DFT results

| compound | space group | theory | remark | Pugh ratio (K/G) | longitudinal wave speed cL [km/s] | shear sound velocity [km/s] | average speed of sound [km/s] | characteristic Debye temperature Θ [K] | minimum phonon thermal conductivity [W/mK] | experimental value |
|---|---|---|---|---|---|---|---|---|---|---|
| ReCa2NaN4 | #31 | r²SCAN | - | 2.72 | 4.56 | 2.27 | 2.54 | 298 | 0.79 | - |
| SnTiSe | #129 | r²SCAN | metallic, and in good metals electrons carry most of the heat | 2.49 | 4.61 | 2.36 | 2.64 | 288 | 0.70 | - |
| Pt2PdMn | #123 | r²SCAN | metallic, and in good metals electrons carry most of the heat | 2.51 | 4.48 | 2.28 | 2.56 | 310 | 0.83 | - |
| gamma-orthorhombic B | - | r²SCAN | - | 0.92 | 14.7 | 9.81 | 10.7 | 1670 | 5.2 | B (phase not stated): longitudinal speed of sound 13.9 km/s, transverse speed of sound 9 km/s, Debye temperature 1219 K (calorimetric, crystalline, Debye fit 60-150 K) |